Calculated properties

rhombohedral Na₂PbCdCl₆ in No. 146 | GW (G0W0@HSE06) | calculated band gap 5.9 eV
orthorhombic Ta₅Pt in No. 65 | BEEF-vdW | formation energy -0.2 eV/atom